Within rev-vdW-DF2, the reaction MoO(EtCp)* → Mo(EtCp)* + O* on Mo(110) (remark: this method missed its lab check) is found to have a reaction barrier measured from the adsorbed reactant of 0.80 eV. CH3C(CH2)C(CH2)CH2* → CH3C(CH)C(CH2)CH2* + H* on Ru(10-15) was studied in optB88-vdW//rev-vdW-DF2 (remark: the same calculation in rev-vdW-DF2 missed its lab check), where its reaction barrier measured from the adsorbed reactant equals 0.63 eV.